Calculated properties

BaCoCu₂O₄ (P4/mmm); r²SCAN (remark: doubtful: the run may have ended in a false, metastable or unconverged electronic or spin state); lowest optical phonon at the zone centre (negative if imaginary): -348.4 cm⁻¹
NbCo4Al (F-43m); MACE-MPA-0 (machine-learned potential); lowest optical phonon at the zone centre (negative if imaginary): 16.41 cm⁻¹
MnFeZn4 (P4/mmm); HSE; lowest optical phonon at the zone centre (negative if imaginary): 78.83 cm⁻¹
CdI2-type VI₂, +1.5% uniaxial strain along [1-100]; HSE06+D3; lowest optical phonon at the zone centre (negative if imaginary): 86.93 cm⁻¹